DFT results

At the HSE06 level, the (010) Bi3S3Se surface (#11) (3.8 Å thick film) shows a calculated band gap of 0.0 eV. At the r²SCAN level, a niobium atom occupying a scandium lattice site (next to 10 Al and 3 Cu) in Al4CuPdSc2 (#38) (sublattice concentration 1/8) shows a cell parameter a of 6.598 Å, a lattice constant b of 4.133 Å, a lattice parameter c of 9.704 Å, an average distance from the dopant site to its 13 nearest neighbors of 2.982 Å and a relative change in mean atomic volume of -1.257 %. According to HSE06, Au2CaMg (#166) has a D(E) averaged from about 0.2 eV below to about 0.2 eV above EF of 0.389 states/eV per atom and an average band velocity magnitude at EF of 9.030 10⁵ m/s. According to vdW-DF2, HfPd5Zn (P4/mmm) has a D(E) averaged from about 0.4 eV below to about 0.4 eV above EF of 0.431 states/eV per atom. At the HSE06 level, Ge6MoTi2 (#21) shows a calculated band gap of 0.0 eV. At the optB86b-vdW level, a rhodium atom occupying a silicon lattice site in zircon-type O4SiZr (25% Rh doping) shows a total spin moment ms of the cell of 1 μ_B and a largest on-site spin moment of 0.566 μ_B. At the rVV10 level, a sheet of FMnSe (#156) (3-layer) shows a net spin moment of 1.3 Bohr magnetons per atom. At the PET-OMat-S (machine-learned potential) level, a neutral magnesium vacancy in AlAu4Mg2Sr (#166) (relative to the pure elements, supercell of 32 atoms) shows an energy of formation of 1.3 eV.